{"compound": "Ru", "space_group": "P63/mmc", "system": "brittle cleavage along a (0001) sheet of Cu solutes occupying Ru lattice sites, Cu areal density 3.95 nm⁻², i.e. 1 per 4 in-plane primitive cells, uncharged cell, interlayer spacing 2.13 Å at the cut", "method": "RPBE on rescaled r²SCAN geometries", "remark": "the same calculation in r2SCAN missed its lab check", "change in relaxed ideal work of fracture per Cu atom (energy at the new surface minus that in the bulk, negative if embrittling) [eV]": -0.99, "relaxed (W_sep − W_sep,pure)/W_sep,pure [%]": -12.5}
{"compound": "amorphous oxide of Ga and Zn in the atomic ratio 1:5", "system": "Ga atom (neighbours O at 1.84, 1.90, 1.93, 1.93 and 2.18 Å; nearest metal Ga at 2.86 Å; 3.8 Å from the defect) at an O vacancy (charge +1; the missing O was bonded to 1 Ga and 3 Zn; nearest metals Ga at 1.7 Å, Zn at 1.9 Å, Zn at 2.5 Å, Zn at 2.7 Å and Ga at 3.2 Å)", "method": "HSE06 on r²SCAN geometries", "remark": "not checked against measurements; a learned potential made the glass; this method's Ga and In couplings were 30 to 70% too small in two measured radicals; the isotropic part lacks core polarization; this form is never the stable one in HSE06", "isotropic ⁶⁹Ga hyperfine interaction A_iso [MHz]": 26.6, "⁶⁹Ga hyperfine tensor principal component with the smallest absolute value [MHz]": 23.9, "principal value of A(⁶⁹Ga) with the second-largest magnitude [MHz]": 24.1, "principal value of A(⁶⁹Ga) with the largest magnitude [MHz]": 31.6}
{"compound": "amorphous SiO2 with 4.1 OH/nm²", "system": "reaction [C4H10O3P]* + Mo(cht)(CO)3 → [C4H10O3P]Mo(cht)(CO)2* + CO (Mo(cht)(CO)3 = tricarbonyl(cycloheptatriene)molybdenum) at a full inhibitor layer of butylphosphonic acid (bound by BuPO3H2 + OH* → PC4H10O3* + H2O; 3.4 per nm²), less one molecule per cell,, 1.45 nm² supercell, gas pressure 10 Pa", "method": "transition-state theory on r²SCAN+rVV10", "remark": "not checked against measurements; an unconfirmed saddle; one patch of a glass that a learned potential made; the slab has a lower form; with estimated vibrations", "Arrhenius Ea of the reaction from the adsorbed state at 250 °C [eV]": 1.25, "log₁₀ of the Arrhenius prefactor for the surface reaction starting from the adsorbed state, in s⁻¹, at 250 °C": 13.2, "log10 k_fwd (k_fwd in s⁻¹, adsorbed reactant) at 250 °C": 1.2, "log10 of the rate constant of the reverse reaction in s⁻¹ at 250 °C": 9.4, "log10 of the reaction probability at 250 °C": -11.7}
{"compound": "clean W(110)", "system": "reaction C5H13O2Si* + H2 → C5H14O2Si + H* at a full inhibitor layer of trimethoxy(propyl)silane (bound by Si(nPr)(OMe)3 → SiC5H13O2* + CH2O* + ½ H2; 2.0 per nm²), 1.48 nm² periodic slab model", "method": "r²SCAN+rVV10", "remark": "the reference surface relaxed to a lower form", "lower limit of the transition-state imaginary frequency [cm^-1]": 744, "zero-point correction to the activation energy measured from the separated reactants [eV]": 0.13}
{"compound": "isolated neutral C–Rh diatomic system", "system": "spin-polarized (unrestricted), lowest state found", "method": "scalar-relativistic r²SCAN", "number of excess majority-spin electrons at a distance of 1 Å": 1, "number of excess majority-spin electrons at a distance of 1.1 Å": 1, "number of excess majority-spin electrons at a distance of 1.2 Å": 1, "number of excess majority-spin electrons at a distance of 1.3 Å": 1, "number of excess majority-spin electrons at a distance of 1.4 Å": 1}
{"compound": "elementary step MoO2Cl2* → MoOCl2* + O* on O-covered Mo(110) with 10.7 preadsorbed O atoms per nm²", "system": "periodic surface cell of 1.12 square nanometres", "method": "harmonic transition-state theory on RPBE//rev-vdW-DF2", "remark": "the layer has a lower arrangement that the search missed; the barrier may be far too high, as the path may not begin at the reactant's lowest pose; the layer rearranges into a higher form than its reference, and a lower one may exist; may be too fast, as any rise to the separated fragments isn't counted", "log10 of the reactive sticking probability at 300 °C, assuming no blocking by the layer": -5.9}
{"compound": "HfZrO4", "space_group": "Pc", "system": "point defect Cr_Hf, ordered alloy, ground-state structure in each charge state", "method": "DD-r²SCAN", "remark": "the supercell may bias an open shell's anisotropy; not checked against measurements", "rate of change of formation energy with (001) in-plane biaxial tensile strain at charge 0 [meV/%]": 41, "formation energy change per unit tensile strain under [100] uniaxial stress, defect charge 0 [meV/%]": -26}
{"compound": "amorphous In-Ga-Zn oxide (In:Ga:Zn = 4:2:3)", "system": "O atom (bonded to 2 In and 2 Zn; 3.61 Å from the defect) at interstitial H (charge -1; as H on metal; nearest metals Zn at 1.6 Å, In at 2.1 Å, In at 2.9 Å, In at 3.0 Å and In at 3.1 Å)", "method": "LAK on r²SCAN geometries", "remark": "such values missed their lab check; a learned potential made the glass; usually not the lowest form at this charge", "electric quadrupole coupling constant C_Q of the O-17 nucleus [MHz]": 2.56}
{"compound": "bare TiN(100) surface versus an amorphous Al2O3 surface with 7.2 OH per nm²", "system": "initial uptake of bis(tert-butylimido)bis(dimethylamido)molybdenum after the inhibitor butanal (100 Pa; a full layer wherever it stays), precursor pressure of 10 Pa", "method": "transition-state theory on r²SCAN+rVV10 (no better than guessing on published processes)", "remark": "this method missed its lab check on sticking probabilities; first steps on ideal surfaces, not a film's selectivity; one patch of a glass that a learned potential made; the slab has a lower form; this approach missed its lab check on selectivity; uptake on Al2O3 is rough; uptake on TiN(100) is rough", "log10 of the uptake rate on TiN(100) over that on Al2O3 at 150 °C": -57.0, "log10 of the uptake rate on TiN(100) over that on Al2O3 at 250 °C": -48.2, "log10 of the uptake rate on TiN(100) over that on Al2O3 at 350 °C": -41.7}
{"compound": "α-Si3N4", "system": "point defect Al_i", "method": "hybrid DFT (HSE06)", "remark": "a lower state may be missing; the guest may have taken a host atom's site; a charge may not be stable; the host's gap may be too narrow; this method missed its lab check", "double acceptor level (−/2−) above Ev [eV]": 4.77, "double acceptor level (−/2−) below Ec [eV]": 1.36}
{"compound": "Si(110), with one H on each top Si atom versus amorphous SiO2 with 4.1 OH per nm²", "system": "initial uptake of Si2H6 with no inhibitor, precursor at 10 Pa", "method": "transition-state theory on HSE06-D3(BJ)//r²SCAN+rVV10 (no better than guessing on published processes)", "remark": "r2SCAN+rVV10 missed its lab check on sticking probabilities; first steps on ideal surfaces, not a film's selectivity; one patch of a glass that a learned potential made; the slab has a lower form; this approach missed its lab check on selectivity", "log10 of the uptake rate on H-terminated Si(110) over that on SiO2 (400 °C)": -6.8, "log10 of the uptake rate on H-terminated Si(110) over that on SiO2 (500 °C)": -5.8, "log10 of the uptake rate on H-terminated Si(110) over that on SiO2 (600 °C)": -5.0}
{"compound": "InGaZnO4 in the amorphous state", "system": "O atom (bonded to 2 In and 2 Zn; 2.10 Å from the defect) at interstitial H (charge -1; as a hydroxyl; nearest metals Zn at 2.3 Å, In at 2.4 Å, Zn at 2.4 Å, Zn at 2.5 Å and Zn at 2.8 Å)", "method": "DFT (r2SCAN)", "remark": "such values missed their lab check; a learned potential made the glass; it may ionize in a larger cell; metals trap two of the electrons, and in HSE06 such forms are almost never as stable as charge +1; includes a lasting rearrangement of the glass", "electric quadrupole coupling constant C_Q of the O-17 nucleus [MHz]": 1.20, "quadrupolar asymmetry": 0.33}
{"compound": "gas-phase EI fragmentation AsOI + e⁻ → [AsO]⁺ + I + 2e⁻", "method": "PBE0-D3(BJ)//ωB97X-D3(BJ)", "remark": "not checked against measurements", "0 K thermochemical limit for the reaction [eV]": 10.78}
{"compound": "aqueous conversion of [NiCl3(OH)(H2O)2]²⁻ (octahedral, triplet) to [NiCl3(OH)(H2O)]²⁻ (trigonal bipyramidal, triplet)", "system": "water gained or lost referenced to the liquid", "method": "ωB97M-V/SMD//B3LYP-D4 with 12 explicit outer waters and a learned potential's vibrations", "remark": "not checked against measurements; unsure by about 10 kJ/mol; a species may have a lower form", "standard Gibbs energy change at 25 °C [kJ mol⁻¹]": 10.0}
{"compound": "gas-phase dissociation PMe2(NHMe) → PMe(NHMe) + CH3", "method": "PBE0-D3(BJ)//ωB97X-D3(BJ)", "remark": "not checked against measurements", "D_0 [eV]": 2.84}
{"compound": "gaseous TeO2Br", "system": "name: bromodioxotellurium", "method": "ωB97X-D3(BJ)", "centre-to-ligand Te–O distance [Å]": 1.792, "interatomic distance d(Te-Br) [Å]": 2.466, "smallest Br–Te–O bond angle [°]": 104, "widest Br–Te–O angle [°]": 105, "O–Te–O angle [°]": 115}